DFT results

ScOsP (Pnma, no. 62) by r²SCAN → calculated VBM–CBM gap 0.00 eV
ThCl₃ (thorium trichloride) (P6₃/m, no. 176) by HSE → theoretical density 4.85 g/cm3